## low-density amorphous InGaZnO<sub>4</sub> (5.24 g/cm³), In atom (with a share of the trapped electrons; neighbours O at 2.29, 2.41 and 2.50 Å; nearest metal Zn at 3.04 Å; 2.51 Å from the defect) at interstitial H (charge -1; as a hydroxyl; nearest metals In at 2.5 Å, In at 2.7 Å, Zn at 2.8 Å, In at 2.8 Å and In at 3.1 Å)
r²SCAN results
remark: a learned potential made the glass; metals trap two of the electrons, and in HSE06 such forms are almost never as stable as charge +1; includes a lasting rearrangement of the glass
n<sub>s</sub>(defect) − n<sub>s</sub>(no defect) within the same atom's sphere: 0.40